Simulation summary

Task: estimate the RPA@r²SCAN result for Ga₃AgBa [I4mm] (remark: doubtful: it includes the strain energy of another functional's geometry).
Answer: ΔHf -0.4 eV/atom

Q: What does r²SCAN give for PdIr₂CoGe₄ [Pm] (remark: doubtful: it includes the strain energy of another functional's geometry)?
A: The ΔHf is -0.3 eV/atom.